| compound | system | theory | remark | BE(Ti 2p3/2) relative to the Fermi edge with single-line experimental calibration [eV] |
|---|---|---|---|---|
| bare (100) face of TiN | surface Ti atom (bonded to 5 N, and to Cl of the adsorbate; 0.1 Å below the adsorbate-free surface's top heavy atom) beside intact adsorbed SiMe3Cl, surface coverage 0.86 nm⁻² | PBEsol ΔSCF on r2SCAN+rVV10 geometries | its lab check passed, but had no case like this; its calibration, in a metal, may not carry over; at best metastable, as a reacted form is lower | 454.83 |
| clean C54-TiSi2(001) | surface Ti atom (bonded to 8 Si, and to Cl of the adsorbate; level with the adsorbate-free surface's top heavy atom) beside intact adsorbed HCl, surface coverage 0.64 nm⁻² | r2SCAN ΔSCF on r2SCAN+rVV10 geometries | its lab check passed, but had no case like this; the thin slab distorts; the surface is metastable, as it has a lower form; its calibration, in a metal, may not carry over; at best metastable, as a reacted form is lower | 453.88 |